First-principles data

r2SCAN predicts that hexagonal AuAg2Sb (P-6m2) has a formation energy from the elements of 0.14 eV/atom.
PET-MAD-S 1.6 (machine-learned potential) predicts that ferroelectric NaNO2 (+3% shear strain between [001] and [100]) has a frequency of the lowest Γ-point optical mode (negative values denote imaginary frequencies) of 126.6 cm-1.
PBEsol gives monoclinic B5NP4 (Cm) a mean atomic volume of 10.3 Å^3/atom.
PBE predicts that tetragonal FePd6In (P4/mmm) has a total magnetic moment per atom of 0.55 μ_B/atom.
r2SCAN gives Nb2AsP (Cm) a relative energy vs. Cc ordering of 4.851 meV/atom.
PBEsol+U gives tetragonal La2MoO6 (I-42m) (remark: doubtful) an electron band mass of 4.09 m_0.
PBE gives MoNb5N6 (P-6m2) a formation energy from the elements of -0.98 eV/atom.
LDA predicts that rocksalt TaC (+2% uniaxial strain along [111]) has an electronic density of states near the Fermi level (within about 0.2 eV) of 0.328 states/eV per atom and a mean Fermi speed of 9.185 10⁵ m/s.
PBE+D3(BJ) gives cinnabar-type HgO a relative total energy (Pnma phase taken as zero) of 1.72 meV/atom.
PBE+D4 predicts that tetragonal SrAuSi3 (I4mm) has an electronic density of states near the Fermi level (within about 0.2 eV) of 0.247 states/eV per atom.
PBEsol predicts that Zr2VC (P63/mmc) (on the lattice of Zr2AlC) has an electronic density of states near the Fermi level (within about 0.2 eV) of 1.070 states/eV per atom, a spin polarisation of the electronic states near the Fermi level of 40.77 % and a maximum site-projected spin moment of 1.276 Bohr magnetons.
LDA gives hexagonal SnFe3Ge2 (P-6m2) (no spin) (remark: doubtful) an electronic density of states near the Fermi level (within about 0.4 eV) of 1.660 states/eV per atom.